Computed values

* interstitial O in amorphous In-Ga-Zn oxide (In:Ga:Zn = 2:1:3), mean over sites, Fermi level at the conduction band minimum, against ½O2: DFT-HSE06 (remark: a learned potential made the glass; not checked against measurements, and a related check on crystals missed) formation energy (charge 0) 0.78 eV, formation energy (charge -2) -0.67 eV
* interstitial F in a non-crystalline In-Ga-Zn mixed oxide (In:Ga:Zn = 2:1:1 by moles of metal), fluoride when the charge is -1, F bridging Zn, Zn and In at 2.10, 2.19 and 2.26 Å respectively, Fermi level at the CB minimum, μ_F taken from ½F2: DFT-HSE06 (remark: a learned potential made the glass; not checked against measurements; one site in one model) formation energy (charge -1) -2.88 eV
* cyclo-CCH2CH(O)CHCHCH adsorbed on Mo(110): r2SCAN+rVV10//rev-vdW-DF2 (remark: the same calculation in rev-vdW-DF2 missed its lab check) formation energy (against H2O(g), CH4(g) and H2(g)) 4.38 eV
* IrH(PF3)2(ads) on IrSi(011) (b < a < c setting) with outermost Si layer: RPBE//rev-vdW-DF2 (remark: the same calculation in rev-vdW-DF2 missed its lab check) formation energy (against Ir(s), HF(g), PH3(g) and H2(g)) -4.25 eV
* CHCHCHCCCHO adsorbed on Rh(211): optB88-vdW//rev-vdW-DF2 (remark: the same calculation in rev-vdW-DF2 missed its lab check) formation energy (against CH4(g), H2O(g) and H2(g)) 6.03 eV
* N2 interstitial in amorphous InGaZnO4, at a site next to a void, relaxing in charge state 0 to molecular N2 with one N not bonded to any metal and the other bonded to Zn at 2.38 Å, Fermi level at the CBM, relative to N2 gas: DFT-r2SCAN (remark: a learned potential made the glass; not checked against measurements; without dispersion; one site in one model) formation energy (charge 0) 1.09 eV
* Ru(cyclo[CCHCHCHCH])Cp adsorbed on Ru/Si-terminated CsCl-type RuSi(110): RPBE//rev-vdW-DF2 (remark: the same calculation in rev-vdW-DF2 missed its lab check) formation energy (against Ru(s), CH4(g) and H2(g)) 13.56 eV
* (O2)_i in amorphous In–Ga–Zn–O (In:Ga:Zn = 1:3:2), EF = E_CBM, with respect to O2(g), site bordering a void, geometry at charge 0: spin-triplet O2, both O atoms without metal bonds: HSE06 (relaxed in HSE06) (remark: a learned potential made the glass; not checked against measurements, and a related check on crystals missed; without dispersion; one site in one model) formation energy (charge 0) 0.83 eV, formation energy (charge -1) 0.55 eV, formation energy (charge -2) 0.06 eV
* CCCC adsorbed on Si-terminated NbSi2(10-12): RPBE//rev-vdW-DF2 (remark: the same calculation in rev-vdW-DF2 missed its lab check) formation energy (against CH4(g) and H2(g)) 6.85 eV
* adsorbed [Ru(acac)(CO)2] on the (10-15) surface of ruthenium, acac: acetylacetonate: RPBE//rev-vdW-DF2 (remark: the same calculation in rev-vdW-DF2 missed its lab check; some starts fell apart, so it may be short-lived) formation energy (against Ru(s), CH4(g), H2O(g) and H2(g)) 8.46 eV
* CHCHCHCHCHO on Ir(111): r2SCAN+rVV10//rev-vdW-DF2 (remark: the same calculation in rev-vdW-DF2 missed its lab check; some starts fell apart, so it may be short-lived) formation energy (against CH4(g), H2O(g) and H2(g)) 4.81 eV
* atomic Sc adsorbed on Al/Sc-terminated Al3Sc(111) precovered with 10.3 N per nm², lateral cell area: 1.16 nm²: rev-vdW-DF2 (remark: this method missed its lab check on clean surfaces; the surface itself rearranges; may include a further rebuilding of the surface) formation energy (against Sc(s)) -1.94 eV, change in adsorption energy from the clean surface (positive if weaker) -2.37 eV
* interstitial Cl in amorphous Ga-Zn oxide (Ga:Zn = 2:1), at a site where it rests at charge -1 as a chloride ion, with Cl bonded to Ga at 2.36 Å, Fermi level at the conduction band minimum, against ½Cl2: DFT-HSE06 (remark: a learned potential made the glass; not checked against measurements; one site in one model) formation energy (charge -1) -1.69 eV
* cyclo[C(CCH3)CCHCHCH] adsorbed on Al/Ni-terminated NiAl(110): r2SCAN+rVV10//rev-vdW-DF2 (remark: the same calculation in rev-vdW-DF2 missed its lab check) formation energy (against CH4(g) and H2(g)) 8.98 eV
* oxygen interstitial defect in a-In-Ga-O, In/Ga = 2/1, site forming a peroxide in charge state 0, one O bonded to Ga (1.90 Å) and In (2.28 Å), the other to Ga (1.89 Å) and In (2.48 Å), Fermi level at the CBM, relative to ½O2: DFT-r2SCAN (remark: a learned potential made the glass; not checked against measurements, and a related check on crystals missed; one site in one model) formation energy (charge 0) 0.76 eV, formation energy (charge -2) -0.41 eV
* substitutional F on the O site in amorphous In-Zn-O (In:Zn = 1:3), O site, host d(O–Zn) = 1.96, 1.96, 2.00, 2.05 Å, EF = E_CBM, μ = ½E(F2) and ½E(O2): HISS (remark: a learned potential made the glass; not checked against measurements; one site in one model) formation energy (charge +1) -0.60 eV